DFT results

Ta4MoWC2N4 (Cm) | DFT (LDA) | density of states N(E) averaged over approximately EF ± 0.4 eV 0.130 states/eV per atom
Pb2ZrTiO6 (Amm2), (010) surface, 4.0 Å film | DFT-PBE | surface energy σ 0.9 J m⁻²
ZrSnC₂ (P3m1), neutral vacancy on the Sn sublattice (V(Sn)) (site 3 of 4), 48-atom cell | DFT-PBE | average displacement of first-nearest-neighbor atoms away from the defect site 1.531 angstrom | greatest distance moved by any host atom 2.007 angstrom
hcp zinc (101̄0), 11.3 Å film | LDA (VWN) (remark: doubtful: it includes the strain energy of another functional's geometry) | surface energy σ 1.0 J m⁻²; vs measured: Zn (P63/mmc): mean surface energy 0.83 J/m² (solid at melting point)
TaRu₃ (Pm3̄m) | DFT-r2SCAN | density of states N(E) averaged over approximately EF ± 0.2 eV 1.057 states/eV per atom | average vF 5.066 10⁵ m/s
CrSb, (10-10) film, about 10 Å thick, with As for the outermost Sb | DFT-PBEsol | vacuum work function 4.8 eV
Al₄As₂PSb (Pm), neutral vacancy on the P sublattice (V(P)), 32-atom cell | DFT-PBE (remark: doubtful: the moment doesn't fit the electron count, so bands are partly filled on this k-mesh) | M_tot per cell 0.776 μB | largest local spin magnetic moment μ_spin 0.051 μB
Mo₄S₅SeTe₂ (Cm), two-dimensional crystal, 2 layers | DFT (LDA) | cleavage energy 0.3 J m⁻²
carbon (111) (Fd3̄m), 4.1 Å film, hydrogen-capped | DFT-r2SCAN | surface formation energy with respect to the bulk and H₂ molecules -0.939 J m⁻²
MnP-type nickel monosilicide (001) (Pnma), 11.0 Å film | DFT-PBEsol | vacuum work function 4.5 eV; vs measured: NiSi (Pnma): work function 4.84 eV (approximate value)
Mg₂AuCd (Fm3̄m) | MACE-MPA-0 (machine-learned potential) | Hill shear modulus 16.76 GPa | VRH-averaged elastic modulus E 45.86 GPa | C11 62.77 GPa | C12 55.43 GPa | C44 39.99 GPa | ν (Hill average) 0.368
TiNbAl₆ (C2/m), Al-site Zn (Zn(Al)) (next to 8 Al, 1 Nb and 3 Ti), 8.33% Zn | DFT-PBEsol | density of states N(E) averaged over approximately EF ± 0.4 eV 0.377 states/eV per atom
TiGaSb (100) (Fdd2), 5.3 Å film | rev-vdW-DF2 (remark: doubtful: it includes the strain energy of another functional's geometry) | surface energy σ 0.8 J m⁻²
Mg₂CdO₃ (010) (Immm), 8.9 Å film | DFT-PBEsol | surface energy σ 0.7 J m⁻²
TaAg₃ (I4/mmm) | DFT (LDA) | volume 16 A^3/atom
CaF2-type cobalt disilicide (111), 15.3 Å film | DFT (LDA) | mean nearest-neighbor separation 2.277 angstrom | separation of the film's two opposite outermost atomic planes 13.57 angstrom | shortest nearest-neighbor distance 2.260 angstrom
PbSbO₂Br (100) (I4mm), 3.9 Å film | RPBE | electron affinity χ 3.1 eV
ordered Si₀.₅Sn₀.₃₇₅Ge₀.₁₂₅ (Fmm2) | GFN1-xTB (tight binding) | Hill shear modulus 27.11 GPa | VRH-averaged elastic modulus E 72.47 GPa | highest zone-center phonon frequency of the computed cell 464.0 1/cm | formation energy referenced to the Pmma phases of SiGe and SiSn -102.9 meV atom⁻¹
In₂GaAlAs₃P (Pmm2) | DFT-PBE | Hill shear modulus 33.14 GPa | VRH-averaged elastic modulus E 83.67 GPa | formation energy referenced to the Pmm2 phases of In₂GaAlAs₄ and In₂GaAlP₄ 9.291 meV atom⁻¹ | ν (Hill average) 0.262 | hardness (Vickers, empirical estimate) 5.005 GPa | speed of sound (longitudinal, polycrystalline) 4.675 km/s
GaAlNAs (P3m1), neutral antisite Ga on the Al sublattice (Ga(Al)), 36-atom cell | DFT-r2SCAN | average displacement of first-nearest-neighbor atoms away from the defect site 0.014 angstrom | greatest distance moved by any host atom 0.028 angstrom
antimony tritelluride, Te-site Br (Br(Te)) (3-fold site) in a sheet, 1 in 21 | DFT-PBE (remark: doubtful) | vacuum work function 4.2 eV
Sn₂Pb₃Ge₃Te₂Se₆ (Cm) | PET-MAD-S 1.6 (machine-learned potential) (remark: doubtful: it includes the strain energy of another functional's geometry) | formation energy referenced to the Pm phases of SnGe₃TeSe₃ and SnPb₃TeSe₃ 27.09 meV atom⁻¹
WMoSe4 (P-6m2), N substituting for Se (next to 3 Mo), 1 in 16 | optB86b-vdW (remark: doubtful: the moment doesn't fit the electron count, so bands are partly filled on this k-mesh) | computed energy gap between occupied and unoccupied states 0.000 eV
MoReS₄ (Cm) | DFT (LDA) | density of states N(E) averaged over approximately EF ± 0.2 eV 0.418 states/eV per atom
Ge₃C (112̄0) (P6̄m2), 3.6 Å film | PET-OMat-S (machine-learned potential) | surface energy σ 0.2 J m⁻²
ordered W₀.₇₅Mo₀.₂₅Si₂ (Cmmm) | DFT-PBE | volume 14 A^3/atom
SnPbTe₂ (P4/mmm) | MACE-MPA-0 (machine-learned potential) (remark: doubtful: the cell and its end members may not have kept one structure) | formation energy referenced to the Fm3̄m phases of SnTe and PbTe 4.540 meV atom⁻¹
rutile hafnium dioxide (001), 14.6 Å film | DFT-PBE | electron affinity χ 2.0 eV; vs measured: HfO2 (phase not stated): electron affinity 2.5 eV
In₅AlP₄As₂ (P3m1), neutral antisite Al on the In sublattice (Al(In)) (site 4 of 5), 36-atom cell, from the pure elements | PET-OMAD-S (machine-learned potential) | energy of formation -0.6 eV
tantalum diselenide, two-dimensional crystal | DFT-PBEsol | vacuum work function 5.4 eV
Hf₃SSe₅ (P3m1), neutral vacancy on the S sublattice (V(S)), 63-atom cell | PBE+D3(BJ) (remark: doubtful: the moment doesn't fit the electron count, so bands are partly filled on this k-mesh) | M_tot per cell 0.526 μB | largest local spin magnetic moment μ_spin 0.034 μB
RuCoSi2Sb2 (R3m) | DFT-PBEsol | unit cell dimension a 4.160 angstrom | lattice constant c 20.57 angstrom